First-principles data

LaOS (#64), neutral O vacancy (V(O)), O-rich growth conditions / r2SCAN meta-GGA / formation energy: 6.81 eV
Ag2CdSnSe2S2 (#42), neutral Sn vacancy (V(Sn)), Sn-rich growth conditions / r2SCAN+rVV10 (remark: ends as Se on Sn's site beside a vacancy of Se) / formation energy: 4.02 eV
Ti4GeSi7 (#24), neutral Ti vacancy (V(Ti)), Wyckoff position 4c at (0, 0.25, 0.88), Ti-rich limit / r2SCAN meta-GGA / formation energy: 3.89 eV
monoclinic zinc diarsenide, neutral As vacancy (V(As)), 4e (0.24, 0.51, 0.94), As-rich environment / r2SCAN meta-GGA / formation energy: 2.22 eV
TlCuPO4 (#15), neutral O vacancy (V(O)), 8f site at (0.09, 0.14, 0.66), O-rich conditions / r2SCAN meta-GGA / formation energy: 4.05 eV
Y5Cu2Te (#140), neutral Y vacancy (V(Y)), Wyckoff position 4c at (0, 0, 0), Y-rich limit / r2SCAN meta-GGA / formation energy: 1.10 eV
zircon-type hafnium(IV) silicate, neutral O vacancy (V(O)), O-rich growth conditions / r2SCAN meta-GGA / formation energy: 6.19 eV
YNiAl4Ge2 (#166), neutral Ni vacancy (V(Ni)), Ni-rich growth conditions / r2SCAN meta-GGA / formation energy: 2.89 eV